DFT results

[r²SCAN] SnGe (space group Cm): a-axis lattice constant = 14.36 Å, b-axis lattice constant = 4.322 Å, c-axis length = 6.144 Å
[r²SCAN] tetragonal In₂Te₃ (space group I4₁md): a-axis lattice constant = 8.171 Å, c-axis length = 12.70 Å
[r²SCAN] SiO2 (space group I-42d): a-axis lattice constant = 4.947 Å, c-axis length = 7.314 Å [experiment: a = 5.07, c = 7.17 Å (β-cristobalite)]
[r²SCAN] LaPd4Al (space group Cmmm), Sc substituting for La, 1 in 6: a-axis lattice constant = 5.597 Å, b-axis lattice constant = 8.665 Å, c-axis length = 4.434 Å, average distance from the dopant site to its 18 nearest neighbors = 3.283 Å, volume change per atom = -1.377 %
[r²SCAN+D3(BJ)] W2Mo2S5Te3 (space group Pm), Sb substituting for Te (site 1 of 3), 1 in 6: a-axis lattice constant = 5.715 Å, b-axis lattice constant = 3.299 Å, c-axis length = 13.02 Å, average distance from the dopant site to its 3 nearest neighbors = 2.773 Å, volume change per atom = -0.306 %
[r²SCAN+D3(BJ)] triclinic BiSb₅Se₆Te₃ (space group P1): a-axis lattice constant = 4.129 Å, b-axis lattice constant = 10.15 Å, c-axis length = 10.94 Å
[r²SCAN] tetragonal Au₂ZnAt₄ (space group P-42m), Ag on the Zn site (AgZn), 1 in 4: a-axis lattice constant = 6.534 Å, c-axis length = 6.252 Å, average distance from the dopant site to its 4 nearest neighbors = 2.905 Å, volume change per atom = 0.082 %
[HSE06] monoclinic MgCd₅Te₆ (space group Cm): a-axis lattice constant = 8.018 Å, b-axis lattice constant = 13.89 Å, c-axis length = 8.017 Å, mass per unit volume = 5.335 g cm⁻³, average nearest-neighbour interatomic distance = 2.824 Å, conventional unit cell angle β = 109.5 deg
[r²SCAN] B3PAsSb (space group Cm): a-axis lattice constant = 11.38 Å, b-axis lattice constant = 3.426 Å, c-axis length = 4.865 Å, mass per unit volume = 5.040 g cm⁻³, average nearest-neighbour interatomic distance = 2.031 Å, conventional unit cell angle β = 115.3 deg
[r²SCAN] PtAu5 (space group Cmmm): a-axis lattice constant = 4.172 Å, b-axis lattice constant = 12.05 Å, c-axis length = 4.085 Å, mass per unit volume = 19.08 g cm⁻³, average nearest-neighbour interatomic distance = 2.852 Å, minimum distance between any two atoms = 2.846 Å
[r²SCAN] tetragonal Pt₉Zn₂Sn (space group P4/mmm): a-axis lattice constant = 3.937 Å, c-axis length = 11.83 Å
[r²SCAN+rVV10] monoclinic Ge₃S₂Se (space group P2₁/m), P on the S site (PS) (site 1 of 2), 25% P: a-axis lattice constant = 5.665 Å, b-axis lattice constant = 3.614 Å, c-axis length = 12.55 Å, average distance from the dopant site to its 3 nearest neighbors = 2.433 Å, volume change per atom = -2.196 %
[r²SCAN] pyrite-type PdSe₂, Pb on the Pd site (PbPd), 6.25% Pb: a-axis lattice constant = 6.296 Å, average distance from the dopant site to its 6 nearest neighbors = 2.972 Å, volume change per atom = 2.932 %
[r²SCAN] monoclinic Pt₃Si, Bi on the Si site (BiSi), 1 in 8: a-axis lattice constant = 7.837 Å, b-axis lattice constant = 7.856 Å, c-axis length = 5.455 Å, average distance from the dopant site to its 6 nearest neighbors = 2.691 Å, volume change per atom = 2.694 %
[r²SCAN] Zr₆PS₉Te₂, nanosheet, close pair: a-axis lattice constant = 12.85 Å, b-axis lattice constant = 22.52 Å, distance between the outermost atomic planes = 3.736 Å, shortest P–P distance = 2.232 Å
[r²SCAN] Hf2Ir2CoNiAl2 (space group P-4m2), Ru substituting for Ir (site 1 of 2), 1 in 8 (remark: doubtful): a-axis lattice constant = 4.378 Å, c-axis length = 6.182 Å, average distance from the dopant site to its 8 nearest neighbors = 2.664 Å, volume change per atom = -0.284 %